Simulation summary

orthorhombic C13H9MnNO5 (Imma, No. 74)
functional: r2SCAN+rVV10
linear pressure coefficient of E_g: -89.7 meV/GPa
calculated band-gap deformation potential dE_g/d ln V: 1.93 eV
calculated volume deformation potential of the minimum direct band gap: 1.74 eV
logarithmic volume derivative of the magnetic moment: 0.10
K: 21.5 GPa

monoclinic Cs1 Ga1 S3 (P2_1/c, No. 14)
functional: r2SCAN+rVV10
linear pressure coefficient of E_g: 22.3 meV/GPa
calculated band-gap deformation potential dE_g/d ln V: -0.36 eV
calculated volume deformation potential of the minimum direct band gap: -0.76 eV
K: 16.2 GPa

triclinic C12H15NO4 (P-1, No. 2)
functional: r2SCAN+rVV10
linear pressure coefficient of E_g: -114 meV/GPa
calculated band-gap deformation potential dE_g/d ln V: 1.22 eV
calculated volume deformation potential of the minimum direct band gap: 1.18 eV
K: 10.7 GPa

Ni2PtF8 (C2/m)
functional: r2SCAN+U
linear pressure coefficient of E_g: 4.8 meV/GPa
calculated band-gap deformation potential dE_g/d ln V: -0.41 eV
calculated volume deformation potential of the minimum direct band gap: -0.41 eV
logarithmic volume derivative of the magnetic moment: 0.01
K: 84.9 GPa

hexagonal Ca3 Si4 (P6_3/m, No. 176)
functional: r²SCAN
linear pressure coefficient of E_g: -3.4 meV/GPa
calculated band-gap deformation potential dE_g/d ln V: 0.21 eV
calculated volume deformation potential of the minimum direct band gap: 0.10 eV
K: 60.9 GPa

CaIn2HfO6 (R3)
functional: r²SCAN
linear pressure coefficient of E_g: 41.8 meV/GPa
calculated band-gap deformation potential dE_g/d ln V: -6.54 eV
calculated volume deformation potential of the minimum direct band gap: -6.38 eV
K: 157 GPa

rhombohedral Al1 Co1 O3 (R-3, No. 148)
functional: r2SCAN+U
linear pressure coefficient of E_g: 8.5 meV/GPa
calculated band-gap deformation potential dE_g/d ln V: -2.22 eV
calculated volume deformation potential of the minimum direct band gap: -2.16 eV
K: 263 GPa

trigonal Cs2 O8 P2 Zr1 (P-3m1, No. 164)
functional: r²SCAN
linear pressure coefficient of E_g: 55.1 meV/GPa
calculated band-gap deformation potential dE_g/d ln V: -2.80 eV
calculated volume deformation potential of the minimum direct band gap: -2.82 eV
K: 50.8 GPa

double perovskite Sr2EuRuO6
functional: r²SCAN
linear pressure coefficient of E_g: 9.2 meV/GPa
calculated band-gap deformation potential dE_g/d ln V: -1.30 eV
calculated volume deformation potential of the minimum direct band gap: -1.28 eV
logarithmic volume derivative of the magnetic moment: 0.12
K: 141 GPa

monoclinic C16H16N6O8 (C2, No. 5)
functional: r2SCAN+rVV10
linear pressure coefficient of E_g: -72.9 meV/GPa
calculated band-gap deformation potential dE_g/d ln V: 1.16 eV
calculated volume deformation potential of the minimum direct band gap: 1.18 eV
K: 16.0 GPa

monoclinic Ba4 Er1 O12 Ru3 (Cm, No. 8)
functional: r²SCAN
remark: 4f levels left out; 4f moments left out
linear pressure coefficient of E_g: -2.3 meV/GPa
calculated band-gap deformation potential dE_g/d ln V: 0.28 eV
calculated volume deformation potential of the minimum direct band gap: 0.28 eV
logarithmic volume derivative of the magnetic moment: 0.71
K: 121 GPa

tetragonal Ba2 Hf1 Mo1 O6 (I4/mmm, No. 139)
functional: r2SCAN+U
linear pressure coefficient of E_g: -12.1 meV/GPa
calculated band-gap deformation potential dE_g/d ln V: 2.08 eV
calculated volume deformation potential of the minimum direct band gap: 1.73 eV
logarithmic volume derivative of the magnetic moment: 0.35
K: 172 GPa